Calculated properties

The adsorbed product of the step O-GaMe2* + O3 → O-GaMe(CH2-OOOH)* (earlier: GaMe3 binds at O-H and loses Me as CH4) on α-cristobalite SiO2(101) with 4.9 Q³ silanols/nm² (coverage 0.61 per nm²) was studied in r2SCAN on r2SCAN+rVV10 geometries (remark: the product may have lower forms), where its adsorption-induced vacuum level shift ΔE_vac (relative to the surface without adsorbate) equals 0.04 eV. Within r2SCAN on r2SCAN+rVV10 geometries, the adsorbed product of the step O-H* + O-Hf(OH)3* → (O)2Hf(OH)2* + H2O (earlier: HfCl4 binds at O-H and loses Cl as HCl, then H2O replaces the grafted group's Cl with OH, releasing HCl (three times)) on hydroxylated α-Al2O3(0001), with 15.3 bridging OH per nm² (coverage 0.73 per nm²) (remark: the product may have lower forms) is found to have an adsorption-induced vacuum level shift ΔE_vac (relative to the surface without adsorbate) of 0.59 eV. Intact adsorbed pyrrole on hydroxyl-covered monoclinic HfO2(-111) with OH densities of 2.3 nm⁻² (terminal) and 2.3 nm⁻² (bridging) (coverage 0.76 per nm²) was studied in r2SCAN on r2SCAN+rVV10 geometries, where its adsorption-induced vacuum level shift ΔE_vac (relative to the surface without adsorbate) equals -0.18 eV.